{"formula": "β-Si₃N₄(0001) with 6.0 NH₂/nm² and 6.0 NH/nm²", "case": "band of the antisymmetric N-H stretch of hydrogen-bonded NH2 bonded to Si (one mode per cell) at the reacting site before the step N-MoF5* + N2H4 → N-MoF4(NHNH2)* + HF (earlier: MoF6 binds at N-H and loses F as HF; one surface proton had also moved), 1.5 nm² cell", "xc": "GGA-PBEsol", "mean length of the stretching bonds [Å]": 1.025}
{"formula": "amorphous SiO₂ surface model (OH coverage = 4.1 nm⁻²)", "case": "band of the O-H stretch of OH bonded to Si (2 modes per cell) at the reacting site before the step O-H* + SiMe3(NMe2) → O-SiMe2(NMe2)* + CH4, 1.5 nm² cell", "xc": "rev-vdW-DF2", "remark": "one small patch, and a learned potential made the glass", "mean length of the stretching bonds [Å]": 0.970}
{"formula": "hydrogen-terminated silicon (100)-(2×1) with one hydrogen atom at each end of every dimer", "case": "band of the C-H stretch of CH2 bonded to C and N (the lower in wavenumber of 2 such; one mode per cell) at the reacting site after the step Si-H* + Hf(NEtMe)4 → Si-NEtMe* + HfH(NEtMe)3, 1.2 nm² cell", "xc": "GGA-PBEsol", "remark": "the product may have lower forms", "mean length of the stretching bonds [Å]": 1.115}